Q: What does r²SCAN give for SrLaAuSn (F$\bar{4}$3m, #216)?
A: The real part of the dielectric function at 633 nm is 4.2 and the dielectric loss factor ε″ at 633 nm wavelength is 22.

Q: What does r²SCAN give for Mg$_{3}$Pt$_{2}$AuGa$_{3}$ (P$\bar{6}$2m, #189)?
A: The real part of the dielectric function at 633 nm is -19 and the dielectric loss factor ε″ at 633 nm wavelength is 22.

Task: estimate the r²SCAN result for Sc4Rh3Ge (Pmmm).
Answer: real part of the dielectric function at 633 nm -4.0 and dielectric loss factor ε″ at 633 nm wavelength 10

Q: What does r²SCAN give for MnRh3Al2 (P-3m1)?
A: The real part of the dielectric function at 633 nm is 3.9 and the dielectric loss factor ε″ at 633 nm wavelength is 18.